Computed values

rhombohedral Zr5C4O [R-3m, rhombohedral]; phonons alone in r2SCAN, at 300 K; mean free path of electrons at 300 K in r2SCAN, with any correction for spin-orbit coupling: 2.6 nm; phonon-limited resistivity at 300 K in r2SCAN, with any correction for spin-orbit coupling: 64.42 μΩ cm
hexagonal Sr4Zn3Si5 [P-6m2, hexagonal]; phonons alone in r2SCAN, at 300 K; mean free path of electrons at 300 K in r2SCAN, with any correction for spin-orbit coupling: 7.4 nm; phonon-limited resistivity at 300 K: 66.28 μΩ cm